First-principles data

1. Co8WTi3 [#160]: SevenNet-l3i5 (machine-learned potential) formation energy -0.30 eV/atom
2. AgAuNi2 [#10]: DFT (PBEsol) formation energy 0.22 eV/atom
3. Cu5CoSn2 [Pmm2]: BLYP formation energy 0.19 eV/atom
4. NbP [#225]: DFT (PBEsol) formation energy -0.69 eV/atom
5. W2VN3 [#155]: DFT (PBEsol) (remark: doubtful: it includes the strain energy of another functional's geometry) formation energy -0.71 eV/atom
6. PdPtGeSi [#8]: PET-OMAD-S (machine-learned potential) formation energy -0.60 eV/atom
7. cubic HfPbO3: WC formation energy -2.69 eV/atom
8. Al3Ga4Sb7 [#160]: r2SCAN meta-GGA formation energy -0.24 eV/atom
9. L11 CuNi [#166]: DFT (PBEsol) formation energy 0.01 eV/atom
10. ZnHgSnTe3 [#156]: DFT (PBE) formation energy -0.19 eV/atom
11. SnHfS4 [#166]: r2SCAN meta-GGA (remark: doubtful: it includes the strain energy of another functional's geometry) formation energy -0.74 eV/atom
12. ordered Ga0.25In0.75N [#156]: DFT-LDA formation energy -0.27 eV/atom
13. K2GeBr6 [Fm-3m]: PET-OMat-S (machine-learned potential) formation energy -1.20 eV/atom
14. Al5IrCo [#8]: r2SCAN meta-GGA (remark: doubtful: it includes the strain energy of another functional's geometry) formation energy -0.34 eV/atom
15. In3Te4 [#227]: PET-MAD-S 1.6 (machine-learned potential) formation energy -0.40 eV/atom
16. ordered Ba0.5Sr0.5ZrO3 [#25]: DFT (PBEsol) formation energy -3.37 eV/atom
17. Sc5InN6 [P2/m]: DFT (PBE) formation energy -1.52 eV/atom
18. Mo3VP4 [#25]: DFT (PBEsol) (remark: doubtful: it includes the strain energy of another functional's geometry) formation energy -0.80 eV/atom
19. MgZn4O5 [I-4m2]: DFT (PBEsol) formation energy -1.73 eV/atom
20. L12 Ga3Sc: SCAN formation energy -0.59 eV/atom
21. ordered Hf0.5Ti0.5MoSi4 [#6]: SevenNet-l3i5 (machine-learned potential) formation energy -0.49 eV/atom
22. Zn6S5Te [#156]: MACE-MPA-0 (machine-learned potential) formation energy -0.72 eV/atom
23. WAsI [#187]: rev-vdW-DF2 formation energy 0.35 eV/atom
24. InGa4AlAs6 [P3m1]: SevenNet-l3i5 (machine-learned potential) formation energy -0.33 eV/atom